Calculations on the Cs<sub>2</sub>Nb<sub>3</sub>Se<sub>6</sub> (0001) surface [P6<sub>3</sub>/mcm, hexagonal] with DFT (r2SCAN) yield a vacuum work function of 1.26 eV.